Relaxed structures from a DFT study of the aqueous cleavage of the Si-O bond of Si(CH3)2(OH)-OSiH3 (a cluster model of a low-k organosilicate) by H3PO4 with H3O⁺; 3 further explicit waters, its parts already together

They can include metastable forms and fragments. Learned potentials proposed many of the starting structures.

The reactants' complex (2 C, 22 H, 10 O, 1 P and 2 Si atoms, charge +1, singlet), relaxed in B3LYP-D4 in a continuum of water:
37
pbc="F F F"
C -0.682 -2.005 -2.944
Si -0.495 -1.322 -1.235
C 0.095 -2.522 0.036
O 0.586 -0.053 -1.225
O -1.964 -0.687 -0.748
Si -3.429 -0.311 -1.438
O 1.676 2.525 1.436
P 2.028 1.115 1.788
O 2.431 0.241 0.549
O 3.256 1.068 2.739
O 0.87 0.371 2.553
O -0.622 2.949 0.461
O -0.388 2.358 -2.079
O 4.217 -1.218 3.42
O -1.559 0.782 1.555
H -1.005 -1.223 -3.652
H 0.281 -2.408 -3.299
H -1.423 -2.82 -2.966
H 1.107 -2.881 -0.212
H -0.577 -3.394 0.083
H 0.129 -2.054 1.031
H 0.302 0.807 -1.621
H -4.011 -1.514 -2.076
H -3.242 0.753 -2.454
H -4.307 0.172 -0.35
H -2.312 0.787 2.168
H 1.709 0.134 -0.16
H 3.619 0.147 2.996
H -1.12 2.167 0.87
H 0.34 2.845 0.834
H -1.222 2.294 -2.576
H 4.365 -1.788 2.648
H 0.175 2.964 -2.588
H -0.571 2.776 -0.535
H 3.594 -1.713 3.979
H -0.059 0.492 2.192
H -1.789 0.167 0.82

The products' complex (2 C, 22 H, 10 O, 1 P and 2 Si atoms, charge +1, singlet), relaxed in B3LYP-D4 in a continuum of water:
37
pbc="F F F"
C -0.379 2.818 1.399
Si -0.016 1.74 -0.054
C 0.106 2.571 -1.692
O 1.38 0.875 0.209
O -0.245 -1.623 -2.451
Si -0.844 -0.926 -3.838
O -1.594 -1.886 -0.168
P -1.955 -0.594 0.486
O -1.678 -0.513 2.006
O -3.508 -0.361 0.31
O -1.264 0.617 -0.218
O 0.447 -1.4 2.935
O 0.776 -2.978 0.704
O 2.275 0.661 2.729
O 1.847 -1.357 -0.989
H -1.333 3.349 1.252
H -0.453 2.222 2.322
H 0.418 3.567 1.53
H -0.862 3.007 -1.984
H 0.415 1.857 -2.471
H 0.854 3.379 -1.653
H 1.736 0.815 1.136
H -1.583 -1.93 -4.642
H -1.751 0.196 -3.502
H 0.331 -0.438 -4.593
H -0.844 -1.761 -1.665
H 1.563 -2.056 -0.299
H -3.856 0.468 0.684
H 0.722 -2.055 2.252
H 1.132 -0.691 2.916
H -0.754 -0.88 2.398
H 0.905 -3.937 0.638
H -0.147 -2.788 0.408
H 3.217 0.455 2.839
H 2.113 1.441 3.285
H 1.719 -0.451 -0.53
H 1.109 -1.415 -1.69

The reactants' complex (2 C, 22 H, 10 O, 1 P and 2 Si atoms, charge +1, singlet), relaxed in B3LYP-D4 in a continuum of water:
37
pbc="F F F"
C -1.238 0.513 -1.891
Si -0.554 -0.914 -0.957
C 0.994 -1.71 -1.552
O -1.758 -2.147 -1.089
O -0.479 -0.568 0.657
Si 0.199 -1.202 2.04
O 2.506 3.842 0.61
P 1.57 2.585 0.522
O 1.671 1.791 1.903
O 0.166 3.274 0.487
O 1.889 1.641 -0.568
O -1.854 1.839 1.189
O -1.353 -4.436 -0.13
O 5.049 3.472 0.197
O -4.212 -1.613 -0.946
H -0.561 1.376 -1.814
H -1.351 0.247 -2.953
H -2.224 0.805 -1.496
H 0.901 -1.975 -2.618
H 1.204 -2.632 -0.985
H 1.847 -1.026 -1.433
H -1.584 -3.105 -0.707
H -0.344 -2.567 2.248
H -0.192 -0.327 3.163
H 1.669 -1.278 1.9
H 3.49 3.667 0.444
H 1.464 2.314 2.697
H -0.637 2.706 0.764
H -4.554 -1.279 -1.792
H -2.032 1.932 2.138
H -1.506 0.929 1.079
H -0.675 -4.926 -0.625
H -0.997 -4.349 0.771
H 5.226 3.143 -0.7
H 5.42 2.795 0.786
H -4.381 -0.902 -0.306
H -2.777 -1.917 -1.032
